Calculated properties

Q: What does r2SCAN give for MoW(100) surface [#129] (11.1 Å film)?
A: The surface energy is 3.28 J/m².

Task: estimate the r2SCAN result for KAsSeO6(11-20) surface [#149] (4.8 Å film).
Answer: surface energy 0.43 J/m²

Q: What does MS1 give for Ta2CN(11-20) surface [#187] (7.4 Å film) (remark: doubtful: it includes the strain energy of another functional's geometry)?
A: The surface energy is 2.83 J/m².

Task: estimate the HSE06 result for RhZrMg(100) surface [#129] (16.2 Å film) (remark: doubtful: it includes the strain energy of another functional's geometry).
Answer: surface energy 1.85 J/m²

Q: What does PBEsol give for ULiN2(001) surface [#141] (13.8 Å film)?
A: The surface energy is 0.92 J/m².

Task: estimate the r²SCAN+SOC result for the (100) surface of LaYBC2 [I4mm] (5.6 Å film) (remark: doubtful: the cell's symmetry or starting geometry may have kept it from a lower structure).
Answer: surface energy 1.65 J/m²

Task: estimate the r²SCAN+SOC result for the (100) surface of Sr2Ag2Ga [C2/c] (20.0 Å film) (remark: doubtful: it includes the strain energy of another functional's geometry).
Answer: surface energy 0.60 J/m²

Q: What does PBEsol give for Ni2CaSiAs(100) surface [#107] (4.0 Å film)?
A: The surface energy is 1.28 J/m².

Q: What does HISS give for PdZrSc2(110) surface [#123] (4.6 Å film) (remark: doubtful: it includes the strain energy of another functional's geometry)?
A: The surface energy is 1.25 J/m².

Task: estimate the MACE-MPA-0 (machine-learned potential) result for TiScLa2O6(010) surface [#14] (8.5 Å film).
Answer: surface energy 0.88 J/m²

Q: What does HSE06 give for Fe2LaSi(11-20) surface [#166] (6.1 Å film) (remark: doubtful: it includes the strain energy of another functional's geometry)?
A: The surface energy is 1.23 J/m².

Task: estimate the PBEsol result for the (101) surface of RhAu4 [I4/m] (10.2 Å film).
Answer: surface energy 1.55 J/m²

Q: What does HISS give for NiPt2Si4(11-20) surface [#166] (3.8 Å film) (remark: doubtful: it includes the strain energy of another functional's geometry)?
A: The surface energy is 1.37 J/m².

Task: estimate the PET-OMAD-S (machine-learned potential) result for the (010) surface of Sc3MoN4 [P2/c] (12.4 Å film).
Answer: surface energy 2.55 J/m²

Q: What does HSE06 give for the (110) surface of MgNiN [P4/mmm] (13.2 Å film) (remark: doubtful: it includes the strain energy of another functional's geometry)?
A: The surface energy is 0.79 J/m².

Task: estimate the PBEsol result for TlY2RbS4(11-20) surface [#187] (4.0 Å film).
Answer: surface energy 0.52 J/m²

Q: What does PBEsol give for the (10-10) surface of Nb2Ni3Si [P63/mmc] (4.2 Å film)?
A: The surface energy is 2.70 J/m².

Q: What does PET-OMat-S (machine-learned potential) give for NiCoFe3(11-20) surface [#160] (6.1 Å film) (remark: not the ground state)?
A: The surface energy is 2.38 J/m².

Task: estimate the MACE-MPA-0 (machine-learned potential) result for ruthenium dinitride(100) surface [#58] (8.1 Å film).
Answer: surface energy 1.18 J/m²

Q: What does PET-OMat-S (machine-learned potential) give for the (11-20) surface of NiCu3 [R-3m] (3.7 Å film)?
A: The surface energy is 1.93 J/m².

Q: What does mBEEF give for MgBaS2(100) surface [#59] (12.5 Å film) (remark: doubtful: it includes the strain energy of another functional's geometry)?
A: The surface energy is 0.60 J/m².

Q: What does MACE-MPA-0 (machine-learned potential) give for ZnCdO2(100) surface [#33] (11.8 Å film)?
A: The surface energy is 0.71 J/m².

Task: estimate the r²SCAN+D3(BJ)-ATM result for the (11-20) surface of AgCu3 [R-3m] (5.3 Å film) (remark: doubtful: it includes the strain energy of another functional's geometry).
Answer: surface energy 1.61 J/m²

Q: What does PET-OMat-S (machine-learned potential) give for the (110) surface of Pt5Cu [C2/m] (10.7 Å film)?
A: The surface energy is 1.79 J/m².